[DFT-r2SCAN] CdSe (P63mc), wurtzite structure, in tension along [2-1-10], other stresses relaxed: transverse strain perpendicular to the loading direction and to [0001] at 15% tensile strain = -9.0 %, transverse strain perpendicular to the loading direction and to [0001] at 17.5% tensile strain = -10.9 %, transverse strain perpendicular to the loading direction and to [0001] at 20% tensile strain = -13.0 %, transverse strain perpendicular to the loading direction and to [0001] at 21.4% tensile strain = -14.5 %, transverse strain perpendicular to the loading direction and to [0001] at 22% tensile strain = -15.1 %, transverse strain perpendicular to the loading direction and to [0001] at 22.5% tensile strain = -15.7 %
[DFT-PBEsol] cobalt (No. 225), stretched along [100], otherwise unconstrained (remark: past the first instability in PBEsol): transverse strain perpendicular to the loading direction and to [010] at 45% tensile strain = -7.1 %, transverse strain perpendicular to the loading direction and to [010] at 47.5% tensile strain = -7.3 %
[DFT-r2SCAN] zirconium nitride (No. 225), stretched along [111], otherwise unconstrained: transverse strain perpendicular to the loading direction and to [1-10] at 15% tensile strain = -3.2 %, transverse strain perpendicular to the loading direction and to [1-10] at 17.5% tensile strain = -3.5 %
[DFT-r2SCAN] W5Si3 (I4/mcm), W5Si3-type structure, in tension along [001], other stresses relaxed (remark: past the first instability in r2SCAN): transverse strain perpendicular to the loading direction and to [100] at 37.5% tensile strain = -6.1 %, transverse strain perpendicular to the loading direction and to [100] at 40% tensile strain = -6.3 %, transverse strain perpendicular to the loading direction and to [100] at 42.5% tensile strain = -6.6 %, transverse strain perpendicular to the loading direction and to [100] at 45% tensile strain = -6.9 %
[DFT-r2SCAN] cobalt aluminide (No. 221), stretched along [110], otherwise unconstrained (remark: run without spin, though a magnetic state lies lower at the highest stress; past the first instability in r2SCAN): ε_trans along [001] at ε_axial = +27.5% = -3.5 %, ε_trans along [001] at ε_axial = +30% = -3.5 %
[DFT-r2SCAN] NiAl (Pm-3m), in tension along [210], other stresses relaxed (remark: past the first instability in r2SCAN): ε_trans along [001] at ε_axial = +30% = -9.7 %, ε_trans along [001] at ε_axial = +32.5% = -9.9 %, ε_trans along [001] at ε_axial = +35% = -10.1 %, ε_trans along [001] at ε_axial = +37.5% = -10.2 %, ε_trans along [001] at ε_axial = +40% = -10.3 %, ε_trans along [001] at ε_axial = +42.5% = -10.3 %
[DFT-r2SCAN] InP (F-43m), ordered alloy with Be on 1 of 8 In sites, neutral In7BeP8 cell of symmetry F-43m, in tension along [111], other stresses relaxed: ε_trans along [1-10] at ε_axial = +20.6% = -2.6 %, ε_trans along [1-10] at ε_axial = +21.2% = -2.5 %, ε_trans along [1-10] at ε_axial = +22.5% = -2.3 %
[DFT-r2SCAN] tantalum disilicide (No. 180), C40 crystal, stretched in the [0001] direction, cell otherwise free to relax: ε_trans along [2-1-10] at ε_axial = +15% = -2.4 %